First-principles data

compound  symmetry  case  functional  remark  result
SrMg₂AuGa intermetallic  No. 107  -  PBEsol  -  lowest zone-centre optic mode frequency (negative when imaginary) 76.38 1/cm
palladium aluminum antimonide Pd₈Al₂Sb  No. 12  (100) slab, 13.2 Å film  HSE06  -  electron work function 4.5 eV
VCr₂Pt₈ intermetallic  No. 71  -  r²SCAN+rVV10  -  theoretical E_gap 0.0 eV
zirconium titanium oxide Zr₅TiO₈  No. 65  -  r²SCAN  -  E_form -3.1 eV/atom
Pd₂Al intermetallic  No. 139  (101) slab, 14.1 Å film  HSE06  -  theoretical E_gap 0.0 eV
Au₇Ag₅ intermetallic  No. 12  -  EAM (force field)  without LO-TO splitting  ω_max(Γ) 166 1/cm
CoPdNi₁₀ intermetallic  No. 44  neutral palladium-on-nickel antisite (site 2 of 7), 36-atom cell  PBEsol  -  electronic DOS in a window of about ±0.4 eV centered on the Fermi energy 1.491 states/eV per atom; near-EF spin polarization -67.94 %; net spin magnetization integrated over the cell 24.95 μB; largest on-site spin moment 1.802 μB
GeTe  R-3m  sheet, 1 layer  r²SCAN+rVV10  -  theoretical minimum direct band gap 1.035 eV